Calculated properties

orthorhombic VNb$_2$Cr$_2$N$_5$ (No. 44) | DFT (PBEsol) | density of states within about 0.2 eV of the Fermi level 0.586 states/eV per atom | spin polarisation near the Fermi level 15.08 % | largest spin moment on one atom 2.162 μB
tetragonal ErAuAg (No. 107) | DFT (PBEsol) | density of states within about 0.2 eV of the Fermi level 2.559 states/eV per atom | mean Fermi velocity 0.975 10⁵ m/s | spin polarisation near the Fermi level -85.09 % | largest spin moment on one atom 2.565 μB
Ta4Mo3Ir (Pmmm) | hybrid DFT (HSE06) | density of states within about 0.2 eV of the Fermi level 0.431 states/eV per atom | shear modulus (Hill average) 106.7 GPa | Young's modulus (Hill average) 281.8 GPa | Poisson's ratio (Hill average) 0.320 | longitudinal speed of sound in a polycrystal 5.143 km/s | transverse speed of sound in a polycrystal 2.645 km/s
tetragonal BaNi2As2 (I4/mmm) | DFT (PBEsol) | density of states within about 0.2 eV of the Fermi level 0.770 states/eV per atom
hexagonal Hf$_2$InN (No. 194) | TPSS | density of states within about 0.2 eV of the Fermi level 0.359 states/eV per atom
LuNb2Al4 (I4/mmm), +3% biaxial strain in the (001) plane | optB88-vdW | density of states within about 0.2 eV of the Fermi level 0.564 states/eV per atom
trigonal Ta$_3$CrAl$_2$C$_2$ (No. 156) | DFT (PBEsol) | density of states within about 0.2 eV of the Fermi level 0.404 states/eV per atom | shear modulus (Hill average) 128.3 GPa | Young's modulus (Hill average) 317.3 GPa | elastic constant C11 356.0 GPa | elastic constant C12 115.0 GPa | elastic constant C13 133.7 GPa
tetragonal V$_2$CrCu (No. 123) | DFT (PBEsol) | density of states within about 0.2 eV of the Fermi level 1.007 states/eV per atom | mean Fermi velocity 2.427 10⁵ m/s | shear modulus (Hill average) 68.67 GPa | Young's modulus (Hill average) 186.2 GPa | elastic constant C11 330.1 GPa | elastic constant C12 116.1 GPa
trigonal Si$_2$Se$_3$ (No. 162), with the lattice vectors of Si$_2$Te$_3$ | TM | density of states within about 0.2 eV of the Fermi level 0.549 states/eV per atom
cubic V$_3$Co (No. 223), -2% (110) biaxial strain | hybrid DFT (HSE06) | density of states within about 0.2 eV of the Fermi level 0.351 states/eV per atom | energy relative to the unstrained cell 13.86 meV/atom | mean in-plane stress, positive in tension -9.460 GPa
Sc5Ni (C2/m) | hybrid DFT (HSE06) | density of states within about 0.2 eV of the Fermi level 0.893 states/eV per atom
hexagonal indium(I) sulfide (No. 194) | DFT (PBEsol) (remark: doubtful) | density of states within about 0.2 eV of the Fermi level 0.356 states/eV per atom
tetragonal TlNa$_2$AgO$_2$ (No. 139) | DFT (PBEsol) | density of states within about 0.2 eV of the Fermi level 0.053 states/eV per atom | shear modulus (Hill average) 18.32 GPa | Young's modulus (Hill average) 48.68 GPa | elastic constant C11 83.75 GPa | elastic constant C12 17.14 GPa | elastic constant C13 36.82 GPa
orthorhombic Zr$_2$Cr$_2$CN$_3$ (No. 44) | DFT (r2SCAN) | density of states within about 0.2 eV of the Fermi level 0.427 states/eV per atom | spin polarisation near the Fermi level 40.05 % | largest spin moment on one atom 1.523 μB
trigonal LaErCu$_2$Si$_2$ (No. 164) | DFT (r2SCAN) | density of states within about 0.2 eV of the Fermi level 1.009 states/eV per atom | spin polarisation near the Fermi level -72.56 % | largest spin moment on one atom 2.851 μB
Y4Ir3Au (P4/mmm) | hybrid DFT (HSE06) (remark: doubtful) | density of states within about 0.2 eV of the Fermi level 0.346 states/eV per atom
KReF6 (Fm-3m), +2% uniaxial strain along [110] | DFT (PBEsol) (remark: doubtful: the average over energy may be far from the value at the Fermi level itself, and can even change the other way) | density of states within about 0.2 eV of the Fermi level 1.018 states/eV per atom
cubic Pd$_7$Cd (No. 225), +2.4% (110) biaxial strain | DFT (PBEsol) | density of states within about 0.2 eV of the Fermi level 1.448 states/eV per atom | energy relative to the unstrained cell 14.37 meV/atom | mean in-plane stress, positive in tension 6.385 GPa
Sr3PtAl2InGe2 (Amm2) | DFT (r2SCAN) | density of states within about 0.2 eV of the Fermi level 0.401 states/eV per atom
Mo3Ru3Ga2 (R3m), +1% biaxial strain in the (0001) plane | mBEEF | density of states within about 0.2 eV of the Fermi level 0.295 states/eV per atom
rhombohedral Zr$_4$C$_2$NO (No. 166) | SG4 | density of states within about 0.2 eV of the Fermi level 0.326 states/eV per atom
orthorhombic CsNaMgPb (No. 40), uniaxial [001] strain of +1.5%, laterally clamped | DFT (r2SCAN) (remark: doubtful: the average over energy may be far from the value at the Fermi level itself, and can even change the other way) | density of states within about 0.2 eV of the Fermi level 0.309 states/eV per atom
GeSeTe, nanosheet | HSE12s | density of states within about 0.2 eV of the Fermi level 0.335 states/eV per atom
CaMgZnSi2 (I-4m2) | hybrid DFT (HSE06) | density of states within about 0.2 eV of the Fermi level 0.170 states/eV per atom | shear modulus (Hill average) 39.26 GPa | Young's modulus (Hill average) 97.75 GPa | elastic constant C11 121.8 GPa | elastic constant C12 29.31 GPa | elastic constant C13 33.59 GPa